1. CO adsorbed on N/Ti-terminated TiN(100): optB88-vdW//rev-vdW-DF2 (remark: the same calculation in rev-vdW-DF2 missed its lab check on binding energies) harmonic ΔG_ads at 200 °C, 10 Pa 0.22 eV, harmonic ΔG_ads at 300 °C, 10 Pa 0.44 eV, harmonic ΔG_ads at 400 °C, 10 Pa 0.66 eV
2. TiF4 on the Si/Ti-terminated C54 TiSi2(131) surface (a < b < c setting): RPBE//rev-vdW-DF2 (remark: the same calculation in rev-vdW-DF2 missed its lab check on binding energies; some starts fell apart, so it may be short-lived) harmonic ΔG_ads at 200 °C, 10 Pa -0.33 eV, harmonic ΔG_ads at 300 °C, 10 Pa -0.08 eV, harmonic ΔG_ads at 400 °C, 10 Pa 0.17 eV
3. SiH2I2 on the Si-terminated PtSi(011) surface (axes b < a < c): rev-vdW-DF2 (remark: this method missed its lab check on binding energies) harmonic ΔG_ads at 200 °C, 10 Pa 0.71 eV, harmonic ΔG_ads at 300 °C, 10 Pa 0.96 eV, harmonic ΔG_ads at 400 °C, 10 Pa 1.21 eV
4. NH3 adsorbed on the Ru (10-15) facet: optB88-vdW//rev-vdW-DF2 (remark: the same calculation in rev-vdW-DF2 missed its lab check on binding energies) harmonic ΔG_ads at 200 °C, 10 Pa -0.23 eV, harmonic ΔG_ads at 300 °C, 10 Pa -0.01 eV, harmonic ΔG_ads at 400 °C, 10 Pa 0.20 eV
5. SiF2 adsorbed on the Mo (110) facet: RPBE//rev-vdW-DF2 (remark: the same calculation in rev-vdW-DF2 missed its lab check on binding energies) harmonic ΔG_ads at 200 °C, 10 Pa -0.66 eV, harmonic ΔG_ads at 300 °C, 10 Pa -0.42 eV, harmonic ΔG_ads at 400 °C, 10 Pa -0.17 eV
6. NO on Al-terminated θ-CuAl2(001): r2SCAN+rVV10//rev-vdW-DF2 (remark: the same calculation in rev-vdW-DF2 missed its lab check on binding energies; some starts fell apart, so it may be short-lived) harmonic ΔG_ads at 200 °C, 10 Pa -2.18 eV, harmonic ΔG_ads at 300 °C, 10 Pa -1.92 eV, harmonic ΔG_ads at 400 °C, 10 Pa -1.66 eV
7. adsorbed MoOI2 on silicon-terminated MoSi2(10-11) (hexagonal polymorph): r2SCAN+rVV10//rev-vdW-DF2 (remark: the same calculation in rev-vdW-DF2 missed its lab check on binding energies) harmonic ΔG_ads at 200 °C, 10 Pa -3.14 eV, harmonic ΔG_ads at 300 °C, 10 Pa -2.83 eV, harmonic ΔG_ads at 400 °C, 10 Pa -2.52 eV
8. Sc(Me-amd)3 adsorbed on Al/Sc-terminated Al3Sc(111), Me-amd: N,N'-dimethylacetamidinate: r2SCAN+rVV10//rev-vdW-DF2 (remark: the same calculation in rev-vdW-DF2 missed its lab check on binding energies) harmonic ΔG_ads at 200 °C, 10 Pa -0.82 eV, harmonic ΔG_ads at 300 °C, 10 Pa -0.44 eV, harmonic ΔG_ads at 400 °C, 10 Pa -0.05 eV